DFT results

According to LDA, a Si atom occupying a P lattice site (next to 3 P) in P2 Se1 (P2_1/m) (1-in-16 replacement) (remark: doubtful: it includes the strain energy of another functional's geometry) has a substitution energy of 0.65 eV.
At the vdW-DF3-opt1 level, a thin (11-20)-oriented layer of As1 Au1 Bi2 (~10 Å thick, indexed on the ordered crystal's axes, outermost Au replaced by Cu) (remark: doubtful) shows a density of states within about 0.2 eV of the Fermi level of 0.468 states/eV per atom.
At the TM level, Ti3Ta2Ge3 (P63/mcm) shows a density of states within about 0.4 eV of the Fermi level of 0.710 states/eV per atom.
At the GGA-PBEsol level, Ba2CaS3 (Immm) shows a static permittivity of 19.5.
According to r2SCAN-L, an Au atom occupying a Rh lattice site in Ir1 Pt1 Rh2 (P4/mmm) (1-in-16 replacement) (remark: doubtful: it includes the strain energy of another functional's geometry) has a substitution energy of 0.93 eV.
According to LDA, the (010) surface of Ag2 Fe1 La5 (Pbam) (12.2 Å thick film) (remark: doubtful: it includes the strain energy of another functional's geometry) has a surface energy of 0.85 J/m2.
According to PBEsol+D3(BJ), a sheet of Bi5SbS3Te6 has a calculated widest gap near the Fermi level of 0.716 eV and a calculated gap between filled and empty levels of 0.716 eV.
At the r2SCAN+rVV10 level, the (110) surface of Al3 Pt1 (Pnma) (7.6 Å thick film) shows a work function of 4.30 eV.
At the HSE level, the neutral Be vacancy in As1 Be1 Li1 (P6_3mc) (supercell size: 72 atoms, reference: pure elements) (remark: doubtful: it includes the strain energy of another functional's geometry) shows a defect formation energy of 1.59 eV.
According to GGA-PBEsol, a Sb atom occupying a Te lattice site in K1 Te2 Y1 (R-3m) (1-in-14 replacement) has a calculated widest gap near the Fermi level of 0.928 eV and a calculated gap between filled and empty levels of 0.000 eV.
At the HSE level, Ni2 Si2 Y3 (Immm) shows a calculated band gap of 0.00 eV.
According to HSE, the (010) surface of As1 Cs1 Pb1 (R3m) (19.6 Å thick film) has an electron affinity of 2.18 eV.
According to optB88-vdW, an As atom occupying a Ge lattice site (next to 3 In) in Ba3 Ge4 In2 (C2/m) (1-in-12 replacement) has a density of states within about 0.4 eV of the Fermi level of 0.303 states/eV per atom.
At the r2SCAN+SOC level, the (110) surface of Ag1 Ba4 Ca1 (P4/mmm) (5.8 Å thick film) shows a calculated band gap of 0.00 eV.
At the optPBE-vdW level, neutral Li at an interstitial site in Br1 Cs1 F2 Sn1 (Cm) (35-atom supercell) shows a net spin moment of the cell of 1 μB and a largest spin moment on one atom of 0.331 μB.
According to r²SCAN, a Cs atom occupying a Sr lattice site in O6 Ru2 Sr1 (P-31m) (with 12.5% cesium) has a lattice constant a of 5.267 Å, a lattice constant c of 5.204 Å, a mean distance from the doped site to its 6 nearest neighbours of 2.727 Å and a change in volume per atom of 2.115 %.